Simulation summary

## alpha-quartz SiO₂ in P3₂21, No. 154, H substitutional on O, sublattice concentration 1/18
LDA results
computed widest gap near the Fermi level: 3.059 eV
computed gap between filled and empty levels: 1.006 eV
expt.: undoped SiO2 (quartz, P3121): band gap 9.0 eV (approximate)